| crystal | space group | case | method | remark | result | experiment |
|---|---|---|---|---|---|---|
| YSc2Ga3N6 | P-3m1 | - | DFT-PBEsol | without LO-TO splitting | maximum zone-center phonon frequency (no LO-TO splitting) 655 cm^-1 | - |
| KNaCuAs | Ama2 | - | DFT-PBEsol | - | K_0 27 GPa | - |
| Ni₆Zr₂HfSc₃ | C2/m | - | HISS | - | cell volume per atom 15.9 A^3/atom | - |
| GaAuNi₂ | P4/mmm | ε_biax = -2.4% in the (001) plane | DFT-HSE06 | - | min. optical phonon freq. at Γ (imag. as negative) 85.58 cm^-1 | - |
| ordered Sc₂Zr₀.₅Ti₀.₅In₃ | I4/mmm | - | DFT-r2SCAN | doubtful: two programs disagree under PBEsol | DOS near E_F (about ±0.4 eV) 0.575 states/eV per atom | - |
| ordered Sc₀.₇₅Al₀.₂₅N | Amm2 | - | DFT (LDA) | - | highest Γ-point phonon frequency of the simulation cell 728.3 cm^-1 | - |
| Ba3Mg3SbAs2H3 | R3 | - | DFT-PBEsol | - | static dielectric constant ε_0 15.6 | - |
| AuB₄ | R3̄m | - | DFT (LDA) | - | DOS near E_F (about ±0.2 eV) 0.290 states/eV per atom | - |
| InAl4N4As | R3m | - | DFT-r2SCAN | - | theoretical density 4.374 g/cm^3; average distance from each atom to its closest neighbor 1.966 angstrom; a 3.317 angstrom; cell parameter along the c axis 42.27 angstrom; average N-site bond length (4 nearest neighbors) 2.006 angstrom | - |
| ordered In₀.₂Ga₀.₈As | R3m | - | PET-OMat-S (machine-learned potential) | - | K_0 56 GPa | - |
| Ni₅Ta | Cmmm | - | DFT-r2SCAN | - | a 3.596 angstrom; lattice constant b 10.61 angstrom; cell parameter along the c axis 3.615 angstrom; theoretical density 11.43 g/cm^3; average distance from each atom to its closest neighbor 2.493 angstrom | - |
| silicon(IV) selenide | Ibam | - | GW (G₀W₀@HSE06) | - | calculated band-gap energy 3.81 eV | SiSe2 (phase not stated): band gap = 2.4 eV |
| Bi₃Hf₄Zn₄Sb | I4mm | - | DFT-HSE06 | - | DOS near E_F (about ±0.4 eV) 0.339 states/eV per atom; mixing energy relative to ZnHfBi and ZnHfSb in the P4/nmm structure 4.382 meV atom⁻¹ | - |
| ordered MgGe₀.₅Si₀.₅N₂ | I4̄ | - | DFT-HSE06 | - | calculated E_g^dir 4.894 eV | - |
| CsRbInGaO4 | I-4 | - | r2SCAN+D4 | - | CBM effective mass 0.37 mₑ | - |
| ordered In₀.₅Al₀.₂₅Ga₀.₂₅S | I4̄2m | - | DFT (LDA) | - | DOS near E_F (about ±0.2 eV) 0.058 states/eV per atom | - |
| Ag₂BaP₂ | I4/mmm | - | optB88-vdW | - | cell volume per atom 21.7 A^3/atom | - |
| ruthenium monoboride | P6₃/mmc | - | DFT (LDA) | - | DOS near E_F (about ±0.2 eV) 0.816 states/eV per atom; Fermi-surface average of v_F 3.668 10⁵ m/s | - |
| Ti₂BiLiO₆ | P4mm | - | TASK | - | m_h* (harmonic average over directions) 0.617 mₑ | - |
| PbAg₂SeTe₂ | Cmc2₁ | - | PET-OMat-S (machine-learned potential) | - | cell volume per atom 33.6 A^3/atom | - |
| Al₃PSb₂ | Pmm2 | - | DFT-PBEsol | without LO-TO splitting | maximum zone-center phonon frequency (no LO-TO splitting) 402 cm^-1 | - |
| TiZn2Si | P4/mmm | - | HSEsol | - | C13 73.73 GPa; C33 239.9 GPa; C44 92.95 GPa; Poisson's ratio (Hill) 0.231; aggregate compressional wave velocity V_P 6.363 km/s; shear sound speed (polycrystalline) 3.765 km/s | - |
| HfGeO4 | Pmn21 | - | HISS+SOC | - | calculated E_g^dir 4.995 eV | - |
| Pd₃IrSc₄ | P4/mmm | - | DFT-HSE06 | doubtful: it includes the strain energy of another functional's geometry | enthalpy of formation -1.09 eV/atom | - |
| Li₂SiSe₃ | Cc | - | DFT-r2SCAN | - | cell volume per atom 22.9 A^3/atom | - |
| rocksalt zirconium(III) nitride | - | +1.2% uniaxial strain parallel to [001] | DFT-HSE06 | - | calculated band-gap energy 0.00 eV | unstrained ZrN (NaCl type, Fm-3m): band gap = 0 eV (a metal, no gap) |
| Ti2P2TeSe | Imm2 | - | DFT-r2SCAN | without LO-TO splitting | maximum zone-center phonon frequency (no LO-TO splitting) 345 cm^-1 | - |
| HfSe | P-6m2 | - | BEEF-vdW | - | DOS near E_F (about ±0.2 eV) 0.081 states/eV per atom | - |
| RhAuSe₂ | R3̄m | - | DFT-PBEsol | - | min. optical phonon freq. at Γ (imag. as negative) 64.79 cm^-1 | - |
| Ga₄NAs₃ | Amm2 | cell parameters taken from Al₄NAs₃ | DFT-r2SCAN | - | average distance from each atom to its closest neighbor 2.199 angstrom; mean distance between the Ga site and its first-shell neighbors 2.221 angstrom | - |
| ScMgNO | P4/mmm | +2.4% uniaxial strain parallel to [001] | DFT-r2SCAN | - | E_strained − E_unstrained 5.250 meV atom⁻¹; uniaxial normal stress (compression negative) 6.566 GPa | - |
| Li2AgF3 | Immm | - | DFT-r2SCAN | - | theoretical density 4.578 g/cm^3; average distance from each atom to its closest neighbor 2.002 angstrom; a 2.901 angstrom; lattice constant b 4.713 angstrom; cell parameter along the c axis 9.484 angstrom; average Li-site bond length (6 nearest neighbors) 2.138 angstrom | - |